Simulation summary

PtPdSe2Te2, sheet | r2SCAN | CBM effective mass 0.74 m_0
Y4SeSTe4 (Imm2) | PBE | CBM effective mass 0.87 m_0
orthorhombic Al3GaP2N2 (No. 36) | PBE (remark: doubtful: the gap is so narrow that the bands may be inverted) | CBM effective mass 0.22 m_0
TiSiO4 (F-43m) | PBEsol+U (remark: doubtful) | CBM effective mass 4.75 m_0
trigonal CsTlTiF6 (No. 156) | PBEsol (remark: doubtful) | CBM effective mass 7.08 m_0
orthorhombic ordered In0.5Ga0.5S (No. 31) | r2SCAN | CBM effective mass 0.50 m_0
NbMoReS6 (Cm), sheet, 1 layer | r2SCAN+D3(BJ) (remark: doubtful) | CBM effective mass 0.77 m_0
monoclinic Zr2SnGeO8 (No. 10) | WC | CBM effective mass 0.38 m_0